Calculated properties

hydroxylated monoclinic HfO2(-111), with 2.3 terminal OH and 2.3 bridging OH per nm², Hf atom (bonded to 4 O, and to 2 O of the surface) of intact adsorbed Hf(OiPr)4, coverage 0.57 per nm²
functional: PBEsol ΔSCF on r2SCAN+rVV10 geometries
remark: its lab check passed, but had no case like this; less sure for a transition metal in a compound
core-level Hf 4f7/2 binding-energy shift (relative to the substrate's own line): -0.23 eV